1. MgGeTeO6 [P4_2nm, no. 102]: r2SCAN+rVV10 theoretical least direct gap 2.01 eV
2. KAlSb4 [Pnma, no. 62]: HSE theoretical least direct gap 0.71 eV, theoretical band gap with spin-orbit coupling 0.63 eV
3. Mg2Ga2Se5 [P-3m1, no. 164]: HSE theoretical least direct gap 1.34 eV, theoretical band gap with spin-orbit coupling 1.20 eV
4. GeV2O6 [P42/mnm]: HSE theoretical least direct gap 2.79 eV, density 5.24 g/cm³, energy above competing phases 9 meV/atom
5. NaCaMnH6 [F-43m]: HSE theoretical least direct gap 2.69 eV
6. Sr2Bi2S5 [Pnma, no. 62]: HSE06+D3 theoretical least direct gap 1.83 eV, theoretical band gap with spin-orbit coupling 1.30 eV, density 5.62 g/cm³, energy above competing phases 18 meV/atom
7. CaIn2P2 [P63/mmc]: HSE theoretical least direct gap 1.34 eV, theoretical band gap with spin-orbit coupling 1.16 eV
8. Sr3PbI8 [P-1, no. 2]: HSE theoretical least direct gap 3.81 eV, theoretical band gap with spin-orbit coupling 2.89 eV
9. Li3Ba2TaN4 [C2/c, no. 15]: HSE theoretical least direct gap 3.60 eV
10. Zn2OS [I-42d]: HSE theoretical least direct gap 2.56 eV
11. Nb2SbO6F [Imma, no. 74]: HSE theoretical least direct gap 3.36 eV, theoretical band gap with spin-orbit coupling 3.02 eV
12. monoclinic samarium(III) oxide: HSE (remark: 4f levels left out) theoretical least direct gap 5.41 eV, theoretical band gap with spin-orbit coupling 5.24 eV; vs experimental value: Sm2O3 (B-form, C2/m): optical gap = 5.04 eV (film, 298 K, UV absorption edge)
13. KGe3AsP2 [Pmc2_1, no. 26]: HSE theoretical least direct gap 1.93 eV
14. AgAlGeSe4 [I-4, no. 82]: HSE theoretical least direct gap 1.52 eV
15. platinum dinitride (PtN2) [Pa-3, no. 205]: HSE theoretical least direct gap 2.74 eV, theoretical band gap with spin-orbit coupling 2.44 eV
16. ordered AgInTe1.5Se0.5 [C2, no. 5]: r2SCANh theoretical least direct gap 1.03 eV, density 5.82 g/cm³, energy above competing phases 7 meV/atom